Computed values

crystal & symmetry & system & expt. & method & remark & result \\
\hline
Ti3Sn & Pm-3m & - & - & HSE06 & - & volume 18 Å³ per atom \\
TiTaFeIr & F-43m & - & - & PBEsol & without LO-TO splitting & highest zone-center phonon frequency 239 cm⁻¹ \\
Y2CrNiGe4 & Amm2 & - & - & PBEsol & not the ground state & formation energy -0.5 eV per atom \\
BaLa2PbO6 & R-3 & - & - & PBEsol & - & hole mass (harmonic mean over directions) 1.056 m_e; median energy of the optical transitions 7.070 eV \\
LaAgO2 & P63/mmc & using the GdAgO2 cell parameters & - & HSE06 & - & theoretical smallest direct gap 4.214 eV \\
RbNaZn3O4 & Cm & - & - & MACE-MPA-0 (machine-learned potential) & - & lowest optical phonon at the zone centre (negative if imaginary) 77.31 cm⁻¹ \\
Al6AsSb5 & Pmm2 & - & - & PET-OMat-S (machine-learned potential) & - & formation energy -0.2 eV per atom \\
Sc3Cu2Ag3 & P-62m & - & - & r2SCAN & - & volume 18 Å³ per atom \\
Sb4SSe3Te2 & R3m & - & - & r2SCAN+rVV10 & - & mean electron effective mass 0.16 electron masses \\
In2B2P3As & P3m1 & - & - & rev-vdW-DF2 & - & density of states within about 0.2 eV of the Fermi level 0.338 states/eV per atom \\
CuSnF6 & I4/m & - & - & HLE17 & - & net magnetic moment 0.1 μB per atom \\
Rb4Te3Se & Pm & (001) biaxial strain, ε = -3% & - & rMS-RPBEl & - & mean electron effective mass 1.00 electron masses \\
BaCaAg2As2 & P-3m1 & - & - & r2SCAN & doubtful: the gap is so narrow that the bands may be inverted & mean electron effective mass 0.03 electron masses \\
CdHfN2 & P3m1 & - & - & vdW-DF-C09 & without LO-TO splitting & highest zone-center phonon frequency 656 cm⁻¹ \\
Co3AuNi4 & Cm & - & - & EAM (force field) & without LO-TO splitting & highest zone-center phonon frequency 293 cm⁻¹ \\
GaBN2 & P-4m2 & - & - & PBEsol & - & hole mass (harmonic mean over directions) 0.540 m_e; shear modulus (Hill average) 178.2 GPa; Young's modulus (Hill average) 436.5 GPa; elastic constant C11 528.2 GPa; elastic constant C12 61.10 GPa \\
Ru3Ni7 & C2/m & using the Fe3Ni7 cell parameters & - & HSE06 & doubtful: a control may not isolate what it is meant to, or may not be quite as described & density of states within about 0.2 eV of the Fermi level 0.831 states/eV per atom \\
Co3SiGe2 & P-3m1 & - & - & PBEsol & - & lattice constant a 4.003 Å; lattice constant c 4.961 Å; density 8.445 g/cm³; mean distance to the nearest neighbour 2.429 Å \\
NpBr4 & I41/amd & (100) biaxial strain, ε = +1.5% & - & r2SCAN & - & volume 33 Å³ per atom \\
Ti2Nb3CrN6 & P3m1 & - & - & MACE-MPA-0 (machine-learned potential) & - & volume 10 Å³ per atom \\
BaTiO3 & Amm2 & +5.4% shear strain between [001] and [010] & - & WC & doubtful & hole mass (harmonic mean over directions) 1.188 m_e \\
Nb5Cr & P4/mmm & - & - & SCAN+rVV10 & - & theoretical band gap 0.0 eV \\
VPt2S6 & P-3m1 & - & - & PBEsol+SOC & - & theoretical band gap 0.0 eV \\
MgCuAgI4 & Ama2 & - & - & HSE06 & - & volume 36 Å³ per atom \\
Ti2CoIrGe2 & Pmc21 & - & - & mBEEF & - & density of states within about 0.4 eV of the Fermi level 0.688 states/eV per atom \\
CrFe3 & Pm-3m & - & - & PBEsol & doubtful & bulk modulus 228 GPa \\
AlGaSSe2 & Pmm2 & - & - & PET-OMat-S (machine-learned potential) & - & formation energy -0.7 eV per atom \\
Cs2RbAgF6 & Fm-3m & - & - & LDA & doubtful: the cell is unstable against strain in DFT & bulk modulus 49 GPa \\
8H-SiC & - & shear strain of +5.4% between the [11-20] and [1-100] directions & unstrained SiC (phase not stated): refractive index = 2.68 & HSE06 & - & onset of strong absorption (10 per μm) 5.688 eV; reflectance at 589 nm 18.52 %; refractive index at 589 nm 2.511; extinction coefficient at 589 nm 0.000; refractive index at 193 nm 3.593; extinction coefficient at 193 nm 0.498 \\
TiRu5Al4 & P4/mmm & at a pressure of 5 GPa & - & r2SCAN & - & lattice constant a 2.988 Å; lattice constant c 14.83 Å; density 8.291 g/cm³; mean distance to the nearest neighbour 2.577 Å \\
Ga3PAs2 & Immm & - & - & HSE06 & - & volume 18 Å³ per atom \\
CaGeTe2 & Fd-3m & - & - & DD-PBE0 & - & theoretical smallest direct gap 2.104 eV; median energy of the optical transitions 3.530 eV \\